DFT results

## tetragonal Li₂EuSiSe₄ in I4̄2m
r2SCAN results
energy of formation: -1.37 eV/atom

## monoclinic PaTaO₅ in C2/c
r2SCAN+rVV10 results
energy of formation: -3.51 eV/atom

## tetragonal BaPd₂InSn in P4/nmm
r2SCAN results
energy of formation: -0.72 eV/atom

## tetragonal TaMo₂Be₂ in P4/mbm
r2SCAN results
energy of formation: -0.27 eV/atom

## Mg2ZnTe3 in Cmc21
r2SCAN+rVV10 results
energy of formation: -0.85 eV/atom

## LaAu4Sn12 in Im-3
r2SCAN results
energy of formation: -0.21 eV/atom

## orthorhombic BaAg₂GeTe₄ in I222
HSE06 results
energy of formation: -0.64 eV/atom

## tetragonal Tl₂HgSnTe₄ in I4̄2m
r2SCAN+rVV10 results
energy of formation: -0.29 eV/atom

## monoclinic ThB₂O₅ in C2/c
r2SCAN results
energy of formation: -3.18 eV/atom

## tetragonal Pr₃CuN₃ in P4/mmm
r2SCAN+rVV10 results
energy of formation: -1.30 eV/atom

## rhombohedral NaZr₃N₄ in R3̄m
r2SCAN results
energy of formation: -1.67 eV/atom

## tetragonal Mg₆Ag₅Tl in P4/mmm
r2SCAN results
energy of formation: -0.18 eV/atom

## rhombohedral Ca₃Al₂O₆ (tricalcium aluminate) in R3̄
r2SCAN+rVV10 results
energy of formation: -3.26 eV/atom
lab value: Ca3Al2O6 (Pa-3): formation enthalpy = -861 kcal/mol (298 K)

## rhombohedral Lu₆WO₁₂ in R3̄
r2SCAN results
energy of formation: -3.58 eV/atom

## cubic ordered Hf₀.₂₅Ti₀.₇₅C in Pm3̄m
r2SCAN results
energy of formation: -0.95 eV/atom

## Zr2Zn in I4/mmm
r2SCAN results
energy of formation: -0.20 eV/atom

## tetragonal ErZnAsO in P4/nmm
r2SCAN+rVV10 results
energy of formation: -2.10 eV/atom

## kagome FeSn in P6/mmm
r2SCAN results
energy of formation: 0.07 eV/atom

## orthorhombic Sb₂SeS₂ in Pnma
HSE06+D3 results
energy of formation: -0.18 eV/atom

## trigonal Bi₄GaTe₇ in P3̄m1
r2SCAN+rVV10 results
energy of formation: -0.24 eV/atom

## monoclinic La₃SbO₃ in C2/m
r2SCANh results
energy of formation: -3.13 eV/atom

## CaNiRuB2 in I-4m2
r2SCAN results
energy of formation: -0.46 eV/atom

## tetragonal Hf₄AlSi in I422
r2SCAN+rVV10 results
energy of formation: -0.56 eV/atom

## sodium sulfate-V
r2SCAN results
energy of formation: -1.98 eV/atom
lab value: formation enthalpy = -1384.5 kJ/mol (298 K)

## monoclinic Ni₃RhSi₄ in P2₁/m
r2SCAN results
energy of formation: -0.56 eV/atom

## MgB4 in Pnma
r2SCAN+rVV10 results
energy of formation: -0.18 eV/atom
lab value: formation enthalpy = -105.1 kJ/mol (298 K)

## tetragonal Ag₄Ga in I4/m
OFR2 results
energy of formation: -0.01 eV/atom

## Tl2Pd3Se4 in Fmmm
r2SCAN results
energy of formation: -0.44 eV/atom

## tetragonal Sr₂Pt₄ZnSi₃ in P4̄m2
r2SCAN results
energy of formation: -0.94 eV/atom

## tetragonal Fe₈Zn in I4/mmm
r2SCAN results
energy of formation: 0.01 eV/atom

## monoclinic Li₂TeO₄ (lithium tellurate) in P2₁/c
r2SCAN+rVV10 results
energy of formation: -1.70 eV/atom

## cubic Cs₂NaAsBr₆ in Fm3̄m
r2SCAN+rVV10 results
energy of formation: -1.41 eV/atom